Computed values

DFT-r2SCAN predicts that CuBSe2 (space group Pna21) has an energy of the nonpolar reference structure relative to the polar phase of 180 meV/atom.

DFT-r2SCAN gives Ga(IO3)3 (space group P63) an energy of the nonpolar reference structure relative to the polar phase of 461 meV/atom.

DFT-r2SCAN predicts that wurtzite-stannite Cu2MgSiSe4 has an energy of the nonpolar reference structure relative to the polar phase of 226 meV/atom.

DFT-r2SCAN gives Sm(HCO2)3 (space group R3m) an energy of the nonpolar reference structure relative to the polar phase of 1075 meV/atom.